Simulation summary

Ta<sub>2</sub>NbN<sub>3</sub>(010) surface (Amm2), thickness t = 4.4 Å | PBE | density of states within about 0.2 eV of the Fermi level: 0.952 states/eV per atom
GeSe2 (P-3m1), sheet, 3 layers | r²SCAN | density of states within about 0.2 eV of the Fermi level: 0.161 states/eV per atom
FeCoNi(100) surface (I4mm), thickness t = 3.7 Å | r²SCAN | density of states within about 0.2 eV of the Fermi level: 0.811 states/eV per atom | spin polarisation near the Fermi level: -62.87 % | largest spin moment on one atom: 3.039 μB
Au5CuSn6 (C2/m), (100) surface, 19.8 Å film | PBEsol | density of states within about 0.2 eV of the Fermi level: 0.399 states/eV per atom
ordered W<sub>0.5</sub>Mo<sub>1.5</sub>N(100) surface (Imm2), thickness t = 4.2 Å | PBE (remark: doubtful) | density of states within about 0.2 eV of the Fermi level: 0.910 states/eV per atom
FeB-type titanium monosilicide(001) surface, thickness t = 7.4 Å | LDA | density of states within about 0.2 eV of the Fermi level: 1.029 states/eV per atom
Nb (niobium), (110) face, thickness t = 14.0 Å | PBEsol | density of states within about 0.2 eV of the Fermi level: 1.434 states/eV per atom
ZrCuSiP(100) surface (P4/nmm), thickness t = 7.1 Å | LDA | density of states within about 0.2 eV of the Fermi level: 0.475 states/eV per atom
HfNbC<sub>2</sub>(110) surface (P4/mmm), thickness t = 6.9 Å | PBE | density of states within about 0.2 eV of the Fermi level: 0.271 states/eV per atom
Ni<sub>2</sub>AsBi (P-6m2) | r²SCAN | density of states within about 0.2 eV of the Fermi level: 0.564 states/eV per atom | mean Fermi velocity: 5.954 10⁵ m/s
MoVS<sub>4</sub> (Pmmn), 2D sheet, 1-layer slab | LDA | density of states within about 0.2 eV of the Fermi level: 0.547 states/eV per atom
α-NaHg(001) surface, thickness t = 5.3 Å | r²SCAN | density of states within about 0.2 eV of the Fermi level: 0.391 states/eV per atom
HfTe<sub>2</sub> (hafnium ditelluride) (P-3m1) | LDA | density of states within about 0.2 eV of the Fermi level: 0.308 states/eV per atom | mean Fermi velocity: 5.194 10⁵ m/s
WVN<sub>2</sub>(10-10) surface (P-3m1), thickness t = 4.9 Å | PBE | density of states within about 0.2 eV of the Fermi level: 0.622 states/eV per atom
MgAl<sub>7</sub> (R-3m) | PBE | density of states within about 0.2 eV of the Fermi level: 0.372 states/eV per atom
TiNbRu<sub>2</sub>(110) surface (P4/mmm), thickness t = 8.6 Å | r²SCAN (remark: doubtful) | density of states within about 0.2 eV of the Fermi level: 0.709 states/eV per atom
RhCu2 (I4/mmm), (001) surface, 21.8 Å film | PBEsol | density of states within about 0.2 eV of the Fermi level: 1.073 states/eV per atom
ScN, (110) film, about 10 Å thick, with Ti for the outermost Sc | revPBE | density of states within about 0.2 eV of the Fermi level: 0.392 states/eV per atom | spin polarisation near the Fermi level: 48.07 % | largest spin moment on one atom: 0.526 μB
TiSnS4 (P2/m), sheet, 2 layers | LDA (remark: doubtful) | density of states within about 0.2 eV of the Fermi level: 0.178 states/eV per atom
Pt (platinum), (110) face, thickness t = 4.2 Å | r²SCAN | density of states within about 0.2 eV of the Fermi level: 2.455 states/eV per atom
IrCoNiSi<sub>6</sub>(100) surface (I4mm), thickness t = 5.8 Å | revPBE | density of states within about 0.2 eV of the Fermi level: 0.393 states/eV per atom
Ag<sub>3</sub>Al(100) surface (Pmmn), thickness t = 9.2 Å | r²SCAN (remark: doubtful) | density of states within about 0.2 eV of the Fermi level: 0.302 states/eV per atom
BeCo (Pm-3m) | LDA (VWN) | density of states within about 0.2 eV of the Fermi level: 0.949 states/eV per atom | mean Fermi velocity: 3.546 10⁵ m/s | spin polarisation near the Fermi level: -45.61 % | largest spin moment on one atom: 0.393 μB
Fe (iron), film, in (001) orientation,, slab thickness of about 7 Å | RPBE | density of states within about 0.2 eV of the Fermi level: 1.000 states/eV per atom | spin polarisation near the Fermi level: -54.39 % | largest spin moment on one atom: 2.956 μB
Hf<sub>2</sub>TiSe<sub>3</sub>Te<sub>3</sub> (Cm), 2D sheet, 2-layer slab | r²SCAN | density of states within about 0.2 eV of the Fermi level: 0.196 states/eV per atom
α-hafnium(10-10) surface, thickness t = 21.9 Å | LDA | density of states within about 0.2 eV of the Fermi level: 1.052 states/eV per atom
ordered Sn<sub>0.5</sub>Si<sub>2</sub>Ge<sub>1.5</sub>C(010) surface (Cm), thickness t = 5.5 Å | PBE | density of states within about 0.2 eV of the Fermi level: 0.366 states/eV per atom
AuCuAl<sub>2</sub>(001) surface (P2<sub>1</sub>/m), thickness t = 6.3 Å | PBEsol (remark: doubtful) | density of states within about 0.2 eV of the Fermi level: 0.383 states/eV per atom
TiGeSi(100) surface (Fdd2), thickness t = 6.1 Å | PBE | density of states within about 0.2 eV of the Fermi level: 0.767 states/eV per atom
tetrataenite (NiFe), (101) face, thickness t = 4.1 Å | PBEsol | density of states within about 0.2 eV of the Fermi level: 1.140 states/eV per atom | spin polarisation near the Fermi level: -71.59 % | largest spin moment on one atom: 2.991 μB
η-AuSn<sub>4</sub>(001) surface (Ccce), thickness t = 6.5 Å | PBEsol (remark: doubtful) | density of states within about 0.2 eV of the Fermi level: 0.559 states/eV per atom
MoReSe4 (Pmma), sheet, 2 layers | PBE+D3(BJ) | density of states within about 0.2 eV of the Fermi level: 0.413 states/eV per atom